Simulation summary

crystal	theory	remark	formation enthalpy [eV per atom]
M'-type TaLuO₄	optPBE-vdW	doubtful: it includes the strain energy of another functional's geometry	-3.47